{"compound": "KB2C6", "space_group": "Amm2", "method": "PET-OMat-S (machine-learned potential)", "mean atomic volume [Å³ per atom]": 14.0}
{"compound": "CoNiPt2", "space_group": "No. 10", "method": "SevenNet-l3i5 (machine-learned potential)", "mean atomic volume [Å³ per atom]": 13.6}
{"compound": "CGe3", "space_group": "No. 11", "method": "optB86b-vdW", "density of states within about 0.2 eV of the Fermi energy [states/eV per atom]": 0.173}
{"compound": "FeNaNb2O6", "space_group": "No. 123", "system": "at 10 GPa", "method": "DFT (PBE)", "mean atomic volume [Å³ per atom]": 11.9}